First-principles data

crystal & space group & case & functional & remark & effective activation energy at 300 °C of diffusion by the W vacancy, formation plus migration (in the basal plane) [eV] & effective activation energy at 300 °C of diffusion by the Si interstitial, formation plus migration (in the basal plane) [eV] \\
\hline
W5Si3 & I4/mcm & 0.2 at.% excess Si & PBEsol + dilute-defect thermodynamics & the same calculation in r2SCAN missed its lab check on diffusion in compounds & 4.54 & 5.63 \\